Compound, Symmetry, System, Functional, Remark, Result
LaPdGeC, P4/nmm, -, PBEsol, -, cell volume per atom 17.9 A^3/atom
Cs2AuAs, Cmcm, -, LDA, -, theoretical E_gap 0.79 eV
LaGa2AlSb4, C2/m, on the lattice of InGa2AlSb4, PBEsol, without LO-TO splitting, highest optical phonon frequency at Γ 240 cm-1
Sn2PbO6, Cm, -, N12, -, formation energy -1.36 eV atom⁻¹
NaLuRuH6, F-43m, -, DD-RSH-CAM+SOC, -, theoretical Eg^dir 5.109 eV
BeSnPAs, I212121, -, PBEsol, -, θD from elastic constants 379.2 K
MgPd2As, Fm-3m, -, r²SCAN-L, -, cell volume per atom 15.9 A^3/atom
MgCd2HgTe4, P-42m, under 4 GPa pressure, LDA, -, theoretical Eg^dir 0.839 eV
In2Ga2AlAs2P3, Cm, -, PBEsol, -, CBM effective mass 0.07 m_0
AgHg2BSe4, Pmn21, -, PBEsol, -, bulk modulus B0 59 GPa
AgF2, P21/c, "+1% biaxial strain in the (001) plane, other dimensions held", r2SCAN, -, DOS near EF (about ±0.2 eV) 0.421 states/eV per atom; strain energy per atom 1.078 meV atom⁻¹; avg. in-plane stress (+ = tension) 1.227 GPa
NaGaSi, P63/mmc, -, PET-MAD-S 1.6 (machine-learned potential), -, bulk modulus B0 41 GPa